We ran harmonic transition-state theory on RPBE//rev-vdW-DF2 on Mo(CH$_2$CHCH$_2$)$_4$* → Mo(CH$_2$CHCH$_2$)$_3$(CH$_2$CHCH)* + H* on Mo(110) precovered with 11.4 O/nm² (slab cell with a surface area of 1.75 nm²) (remark: the layer has a lower arrangement that the search missed; the layer rearranges into a higher form than its reference, and a lower one may exist; a lower path may have been missed; may be too fast, as any rise to the separated fragments isn't counted) and found that its log10 γ (reaction probability per gas-phase collision with the surface, no blocking by the layer, 300 °C) is -24.2.